| Crystal | System | Functional | Remark | Result |
|---|---|---|---|---|
| the gas-phase dissociative ionization e⁻ + Ru(acac)2(CO) → Ru(acac)(CO) + acac⁺ (rearranged) + 2 e⁻ | acac: acetylacetonato | PBE0-D3(BJ)//ωB97X-D3(BJ) | not checked against measurements | thermochemical threshold at 0 K 12.10 eV |
| Si(100) (2×1) reconstructed surface with every dimer atom capped by one H | reaction Si-H* + Si3H8 → Si-SiH(SiH3)2* + H2, lateral cell area 1.18 nm², under 10 Pa of gas | transition-state theory on r2SCAN+rVV10 | this method missed its lab check on sticking probabilities; with estimated vibrations | log10 of the site-normalised net rate (s⁻¹) at 150 °C, parallel reactions not considered -23.6; log10 of the site-normalised net rate (s⁻¹) at 250 °C, parallel reactions not considered -19.0; log10 of the site-normalised net rate (s⁻¹) at 350 °C, parallel reactions not considered -15.9; log10 of the site-normalised net rate (s⁻¹) at 450 °C, parallel reactions not considered -13.6 |
| non-crystalline InGaZnO$_{4}$ formed by cooling at 270 kelvin per picosecond | H atom (neighbours Zn at 1.59 Å (which has 3 O), Zn at 1.68 Å (3 O); nearest O at 2.51 and 2.57 Å) at an O vacancy holding one H (charge 0; as H on metal; the missing O was bonded to 2 In and 2 Zn; nearest metals Zn at 1.7 Å, Zn at 1.7 Å, In at 2.7 Å, Ga at 3.0 Å and In at 3.2 Å) | r2SCAN meta-GGA | not checked against measurements; a learned potential made the glass; the structure isn't a minimum in HSE06; it may ionize in a larger cell; this form is never the stable one in HSE06 | A$_{iso}$(¹H) 10.8 MHz; smallest-magnitude principal value of the ¹H hyperfine tensor 9.4 MHz; ¹H hyperfine interaction along the principal axis of second-strongest coupling 10.2 MHz; ¹H hyperfine coupling tensor principal component (largest in magnitude) 12.6 MHz |
| interstitial N at the Σ3 (111)[1-10] symmetric tilt grain boundary in CsCl-type NiAl | 7.04 solute atoms per nm² | LAK + Landauer transport | the same calculation in r2SCAN missed its lab check on pure metals' clean boundaries; may not be converged | segregation-induced change in GB specific resistance 0.322 fΩ m²; resistance-area product 1.04 fΩ m²; mean electron reflection probability 52.8 %; Landauer–Büttiker conductance per unit area 0.5083 ×10¹⁵ S/m² |